Calculations on a cobalt-on-titanium substitution in tetragonal SrTiO₃ (charge 0, spin 1/2, about C1 symmetry, nucleus: Ti with 6 O at 1.89 to 2.04 Å, 3.89 Å from the atom with the most spin) with DD-PBE0 on HSE06 geometries (remark: not checked against measurements; some of the distortion may be the host's own) yield an e²qQ/h of ⁴⁷Ti of 6.36 MHz.
With r²SCAN on HSE06 geometries, we obtain for a nitrogen–hafnium defect pair (N_O–Hf_Y) in cubic Y₂O₃ (charge +1, spin 1/2, on the Y site with 6 O at a mean 2.28 Å, about C1 symmetry, nucleus: O with 4 Y at 2.24 to 2.32 Å, 3.04 Å from the atom with the most spin) a ¹⁷O nuclear quadrupole coupling e²Qq/h of -0.76 MHz and an integrated spin magnetization in the atom's Voronoi volume of 0.014 electrons.
With HSE06-D3(BJ)//r²SCAN+rVV10, we obtain for the reaction SnI* + F* + HI(g) → SnI2* + HF(g) at a top Sn atom (originally bonded to 6 F) on (001) SnF₄ (1.65 nm² cell) (remark: not checked against measurements; a state may be metastable) a reaction energy of ligand uptake of 0.44 eV.
Calculations on Li on Mo's site in 2H-MoTe2 (P63/mmc) with DD-RSH-CAM yield a highest thermodynamically stable charge state of 0.00 e.